Simulation summary

Formula & Space group & Case & Theory & Remark & Result \\
\hline
ZrWGe & Pnma & neutral Ge-site vacancy (VGe), cell size N$_{atoms}$ = 24 & DFT-r2SCAN & - & mean outward NN displacement Δr around the defect -0.057 Å; largest atomic shift in the host crystal 0.098 Å \\
ordered Ga$_{0.5}$Al$_{0.5}$As & P3m1 & neutral Al-site vacancy (VAl) (site 3 of 3), cell size N$_{atoms}$ = 36 & DFT-r2SCAN & - & mean outward NN displacement Δr around the defect -0.178 Å; largest atomic shift in the host crystal 0.189 Å \\
BaIrRhP$_{2}$ & I$\bar{4}$m2 & neutral Ir-site vacancy (VIr), cell size N$_{atoms}$ = 25 & DFT-r2SCAN & - & mean outward NN displacement Δr around the defect -0.096 Å; largest atomic shift in the host crystal 0.105 Å \\
ZrPd14Sn & P4/mmm & neutral Pd vacancy (site 4 of 5), 32-atom cell & DFT-r2SCAN & - & mean outward NN displacement Δr around the defect -0.049 Å; largest atomic shift in the host crystal 0.066 Å \\
Cd$_{5}$Zn$_{2}$S$_{6}$Se & R3m & neutral Cd-site vacancy (VCd) (site 2 of 5), cell size N$_{atoms}$ = 42 & DFT-r2SCAN & - & mean outward NN displacement Δr around the defect -0.140 Å; largest atomic shift in the host crystal 0.161 Å \\
Cu$_{2}$ZnSnO$_{4}$ & C2/m & neutral Sn-site vacancy (VSn), cell size N$_{atoms}$ = 32 & DFT-r2SCAN & - & mean outward NN displacement Δr around the defect 0.302 Å; largest atomic shift in the host crystal 0.421 Å \\
MgRh$_{2}$BiO$_{6}$ & R3 & neutral Rh-on-Bi antisite defect (RhBi), cell size N$_{atoms}$ = 40 & DFT-r2SCAN & - & mean outward NN displacement Δr around the defect -0.168 Å; largest atomic shift in the host crystal 0.287 Å \\
ordered Zr$_{0.5}$Ti$_{0.5}$N & I4$_{1}$/amd & neutral Ti-on-Zr antisite defect (TiZr), cell size N$_{atoms}$ = 32 & DFT-r2SCAN & - & mean outward NN displacement Δr around the defect -0.051 Å; largest atomic shift in the host crystal 0.060 Å \\
Sr3Cu2Fe2As4 & P-3m1 & neutral Cu vacancy, 33-atom cell & DFT-r2SCAN & - & mean outward NN displacement Δr around the defect 0.041 Å; largest atomic shift in the host crystal 0.115 Å \\
InAl$_{3}$P$_{2}$As$_{2}$ & P1 & neutral P-on-Al antisite defect (PAl) (site 3 of 3), cell size N$_{atoms}$ = 32 & DFT-PBEsol & - & mean outward NN displacement Δr around the defect 0.052 Å; largest atomic shift in the host crystal 0.105 Å \\
CsSnGaF$_{6}$ & P1 & neutral F-site vacancy (VF) (site 6 of 6), cell size N$_{atoms}$ = 27 & DFT-PBEsol & - & mean outward NN displacement Δr around the defect -0.078 Å; largest atomic shift in the host crystal 0.264 Å \\
Ca$_{5}$Pd$_{2}$Ge & Fmmm & neutral Ca-on-Pd antisite defect (CaPd) (site 2 of 2), cell size N$_{atoms}$ = 32 & DFT-r2SCAN & - & mean outward NN displacement Δr around the defect 0.223 Å; largest atomic shift in the host crystal 0.380 Å \\
TiMo$_{5}$Pt$_{2}$ & P$\bar{4}$m2 & neutral Ti-site vacancy (VTi), cell size N$_{atoms}$ = 32 & DFT-r2SCAN & - & mean outward NN displacement Δr around the defect -0.045 Å; largest atomic shift in the host crystal 0.111 Å \\
Sc3Rh2Al & P4/mmm & neutral Rh vacancy, 24-atom cell & DFT-r2SCAN & - & mean outward NN displacement Δr around the defect -0.019 Å; largest atomic shift in the host crystal 0.073 Å \\
ScVP2O8 & C2/m & neutral O vacancy (site 2 of 3), 36-atom cell & DFT-r2SCAN & - & mean outward NN displacement Δr around the defect -0.194 Å; largest atomic shift in the host crystal 0.203 Å \\
La$_{3}$PdAl$_{3}$Si$_{2}$ & P31m & neutral Si-on-Al antisite defect (SiAl), cell size N$_{atoms}$ = 27 & DFT-r2SCAN & - & mean outward NN displacement Δr around the defect 0.213 Å; largest atomic shift in the host crystal 0.357 Å \\
La$_{6}$GeAs$_{3}$S$_{2}$ & P$\bar{1}$ & neutral As-site vacancy (VAs) (site 1 of 2), cell size N$_{atoms}$ = 36 & DFT-r2SCAN & - & mean outward NN displacement Δr around the defect 0.056 Å; largest atomic shift in the host crystal 0.086 Å \\
Zr$_{3}$GaO & Cmcm & neutral Zr-site vacancy (VZr) (14-fold site), cell size N$_{atoms}$ = 30 & DFT-r2SCAN & doubtful: a label or description may not fit the structure that was computed & mean outward NN displacement Δr around the defect 0.107 Å \\
Cd6HgS4Se3 & R3m & neutral Hg-on-S antisite (site 1 of 4), 42-atom cell & DFT-r2SCAN & - & mean outward NN displacement Δr around the defect 0.247 Å; largest atomic shift in the host crystal 0.457 Å \\
MgCo$_{6}$GaC$_{2}$ & Fm$\bar{3}$m & neutral Co-on-Mg antisite defect (CoMg), cell size N$_{atoms}$ = 40 & DFT-r2SCAN & - & mean outward NN displacement Δr around the defect -0.096 Å; largest atomic shift in the host crystal 0.096 Å \\
C40 CrSi2 & P6222 & neutral Si vacancy, 27-atom cell & DFT-r2SCAN & - & mean outward NN displacement Δr around the defect -0.044 Å; largest atomic shift in the host crystal 0.198 Å \\
Hf$_{3}$PtAl$_{3}$Ge$_{2}$ & P31m & neutral Ge-on-Al antisite defect (GeAl), cell size N$_{atoms}$ = 27 & DFT-r2SCAN & - & mean outward NN displacement Δr around the defect -0.003 Å; largest atomic shift in the host crystal 0.217 Å \\
MoRu$_{2}$Si & P4/mmm & neutral Mo-on-Si antisite defect (MoSi), cell size N$_{atoms}$ = 32 & DFT-r2SCAN & - & mean outward NN displacement Δr around the defect 0.054 Å; largest atomic shift in the host crystal 0.057 Å \\
VPt6Pd & P4/mmm & neutral Pt vacancy (next to 8 Pt and 4 V), 32-atom cell & DFT-r2SCAN & - & mean outward NN displacement Δr around the defect -0.082 Å; largest atomic shift in the host crystal 0.104 Å \\
ordered Hg$_{0.5}$Zn$_{0.5}$Te & Pna2$_{1}$ & neutral Te-site vacancy (VTe) (site 1 of 2), cell size N$_{atoms}$ = 32 & DFT-r2SCAN & - & mean outward NN displacement Δr around the defect -0.257 Å; largest atomic shift in the host crystal 2.360 Å \\
ordered Mg$_{0.5}$Zn$_{0.5}$O & P$\bar{4}$2$_{1}$m & neutral Mg-site vacancy (VMg) (site 2 of 2), cell size N$_{atoms}$ = 32 & DFT-r2SCAN & - & mean outward NN displacement Δr around the defect 0.352 Å; largest atomic shift in the host crystal 0.356 Å \\
Cs$_{3}$KAg$_{2}$Sb$_{2}$ & Pm & neutral Sb-site vacancy (VSb) (9-fold site), cell size N$_{atoms}$ = 32 & DFT-HSE06 & - & mean outward NN displacement Δr around the defect -0.058 Å; largest atomic shift in the host crystal 0.606 Å \\
KFeSSe & P2 & neutral Fe-site vacancy (VFe) (site 2 of 2), cell size N$_{atoms}$ = 48 & DFT-r2SCAN & - & mean outward NN displacement Δr around the defect -0.145 Å; largest atomic shift in the host crystal 0.773 Å \\
La$_{4}$Ag$_{2}$O & I4/mmm & neutral La-on-Ag antisite defect (LaAg), cell size N$_{atoms}$ = 35 & DFT-r2SCAN & - & mean outward NN displacement Δr around the defect 0.069 Å; largest atomic shift in the host crystal 0.378 Å \\
MgTiPt$_{6}$ & P4/mmm & neutral Pt-on-Mg antisite defect (PtMg), cell size N$_{atoms}$ = 32 & DFT-r2SCAN & - & mean outward NN displacement Δr around the defect 0.003 Å; largest atomic shift in the host crystal 0.032 Å \\
TiPdAl & P63/mmc & neutral Ti-on-Pd antisite, 36-atom cell & DFT-r2SCAN & - & mean outward NN displacement Δr around the defect 0.036 Å; largest atomic shift in the host crystal 0.157 Å \\
Ga4Al2N3P3 & P2 & neutral N vacancy (next to 2 Al and 2 Ga), 24-atom cell & DFT-r2SCAN & - & mean outward NN displacement Δr around the defect 0.049 Å; largest atomic shift in the host crystal 0.276 Å \\